{"formula": "TiNbS4", "sg": "#65", "case": "chlorine-on-sulfur substitution (next to 2 Nb and 1 Ti), 1-in-16 replacement", "xc": "PET-OMat-S (machine-learned potential)", "energy of substitution [eV]": -1.17}
{"formula": "YScAl4N6", "sg": "Cm", "case": "O substituting for N (site 2 of 4), 1 in 18", "xc": "DFT (PBE)", "remark": "doubtful: it includes the strain energy of another functional's geometry", "energy of substitution [eV]": -1.41}
{"formula": "3R-CuAlO2", "case": "germanium-on-aluminum substitution, biaxial ε∥ = +0.8% on (0001), doping level 1/7", "xc": "BLYP", "remark": "doubtful: it includes the strain energy of another functional's geometry", "energy of substitution [eV]": 6.32}
{"formula": "ordered W0.5Mo0.5O3", "sg": "#129", "case": "nitrogen-on-oxygen substitution (next to 1 W), 1-in-24 replacement", "xc": "optB88-vdW", "remark": "doubtful: it includes the strain energy of another functional's geometry", "energy of substitution [eV]": 4.47}